## amorphous In-Ga-Zn-O (In:Ga:Zn = 1:2:1), O atom (bonded to 2 Ga and 1 Zn at 1.83 to 2.03 Å), defect-free quenched configuration #4
HSE06 on r2SCAN geometries results
remark: such values missed their lab check; a learned potential made the glass
oxygen-17 quadrupolar coupling C_Q: -5.75 MHz

## non-crystalline Ga-Zn oxide of metal composition Ga:Zn = 1:1, Zn atom (bonded to 4 O; 2.27 Å from the defect) at interstitial H (charge -1; as a hydroxyl; nearest metals Zn at 2.3 Å, Ga at 2.3 Å, Ga at 2.5 Å, Ga at 3.2 Å and Zn at 3.3 Å)
r2SCAN results
remark: such values missed their lab check; a learned potential made the glass; it may ionize in a larger cell; metals trap two of the electrons, and in HSE06 such forms are almost never as stable as charge +1; includes a lasting rearrangement of the glass
⁶⁷Zn quadrupolar coupling constant C_Q: -21.8 MHz
EFG asymmetry parameter η: 0.51

## amorphous TiO2 with 4.1 OH per nm², reaction C5H13O2Si* + H* → C3H8 + C2H6O2Si* at a full inhibitor layer of trimethoxy(propyl)silane (bound by Si(nPr)(OMe)3 + H* → SiC5H13O2* + CH4O; 2.0 per nm²), 1.46 nm² cell
r2SCAN+rVV10 results
remark: this method missed its lab check on layers' densities and losses; a higher saddle may lie on the way; one patch of a glass that a learned potential made; other bonds change too
activation energy (E_act): 1.93 eV

## amorphous In-Ga-Zn-O (In:Ga:Zn = 1:3:6), Zn atom (bonded to 5 O; to 4 O without the defect; 2.46 Å from the defect) at interstitial H (charge +1; as a hydroxyl; nearest metals Zn at 2.5 Å, Zn at 2.5 Å, Zn at 2.5 Å, In at 2.6 Å and Zn at 3.1 Å)
r2SCAN results
remark: such values missed their lab check; a learned potential made the glass
⁶⁷Zn quadrupolar coupling constant C_Q: -10.5 MHz
EFG asymmetry parameter η: 0.71

## CH2OH adsorbed on Ni-terminated δ-Ni2Si(100) (axes b < a < c)
r2SCAN+rVV10//rev-vdW-DF2 results
remark: the same calculation in rev-vdW-DF2 missed its lab check
formation energy E_f with respect to gaseous CH4, H2O and H2: 1.04 eV

## amorphous In-Ga-Zn-O (In:Ga:Zn = 3:1:2), O atom (bonded to 3 In; to 3 In and 1 Zn without the defect; 2.82 Å from the defect) at interstitial H (charge -1; as H on metal; nearest metals In at 1.8 Å, In at 2.1 Å, Zn at 2.6 Å, Ga at 3.1 Å and In at 3.2 Å)
r2SCAN results
remark: not checked against measurements; a learned potential made the glass; usually not the lowest form at this charge; without the cell's charged background, about 0.2 eV higher per unit of positive charge; with the core hole its sign may differ
initial-state O 1s binding energy relative to the average for oxygen in the defect-free film: -0.48 eV
change in the atom's initial-state O 1s binding energy on introducing the defect: -0.28 eV

## clean (111) facet of Pt, reaction MoF6 → MoF5* + F*, supercell area of 1.07 nm²
RPBE//r2SCAN+rVV10 results
remark: r2SCAN+rVV10 missed its lab check on barriers; a higher saddle may lie on the way; its electronic state is in doubt
apparent barrier (transition state vs. separated reactants): 1.90 eV

## H interstitial in 5:1:3 (In:Ga:Zn) amorphous In-Ga-Zn oxide, hydroxyl form, q = -1, O bound to Ga/In at 1.89/2.16 Å, next-closest O to H 1.67 Å away
r2SCAN results
remark: a learned potential made the glass; this method's wavenumbers just missed their lab check
O-H stretching frequency in the harmonic approximation: 2842 cm^-1
O-H bond length: 1.010 Å
QTAIM charge of H: 0.62 e

## polar Pca2₁ phase of Hf0.5Zr0.5O2 with 12.5 cat.% Cr and compensating vacancies on 3.12% of O sites, zero stress, single Hf14Zr14Cr4O62 SQS, single domain, axis 1 ∥ long axis, axis 3 ∥ P (fluorite reference)
r2SCAN results
remark: not checked against measurements
elastic tensor component C44: 82 GPa
elastic tensor component C55: 61 GPa
elastic tensor component C66: 109 GPa

## I-adsorbed Al(110) (θ = 2.2 I/nm², initially adsorbate-free surface), reaction HI(g) → I(surface) + 1/2 H2(g), cell area 0.90 nm²
r2SCAN+rVV10 results
remark: this method missed its lab check
mean ΔE_rxn from zero up to this coverage: -1.72 eV

## zirconium digermanide (ZrGe2) (space group Cmcm), structure optimized with r2SCAN, axes chosen so that b > a > c
r2SCAN+SOC results
areal ballistic conductance for transport normal to the (001) plane: 0.364 ×10¹⁵ S/m²
areal ballistic conductance for transport normal to the (100) plane: 0.340 ×10¹⁵ S/m²
areal ballistic conductance for transport normal to the (010) plane: 0.170 ×10¹⁵ S/m²
areal ballistic conductance for transport normal to the (110) plane: 0.333 ×10¹⁵ S/m²
areal ballistic conductance for transport normal to the (101) plane: 0.336 ×10¹⁵ S/m²
areal ballistic conductance for transport normal to the (011) plane: 0.357 ×10¹⁵ S/m²

## pair of neutral Ge and Rb atoms in vacuum, lowest-lying state found, measured from the free-atom dissociation limit
scalar-relativistic Hartree-Fock results
remark: not checked against measurements
energy relative to the separated atoms at R = 2.2 Å: 2.878 eV
energy relative to the separated atoms at R = 2.4 Å: 1.063 eV
energy relative to the separated atoms at R = 2.6 Å: -0.033 eV